Calculations on RaSr2Pb6As6 (P-31m) with PBEsol (remark: without LO-TO splitting) yield an ω_max(Γ) of 151 cm^-1.
Calculations on monoclinic TaYS4 (P2/m) with HSE06+D3(BJ) (remark: without LO-TO splitting) yield an ω_max(Γ) of 371 cm^-1.
With PET-OMAD-S (machine-learned potential), we obtain for cubic LaLiCs2I6 (Fm-3m) (remark: without LO-TO splitting) an ω_max(Γ) of 242 cm^-1.
Calculations on AgCu2AsSe4 (I-42m) with SevenNet-l3i5 (machine-learned potential) (remark: without LO-TO splitting) yield an ω_max(Γ) of 203 cm^-1.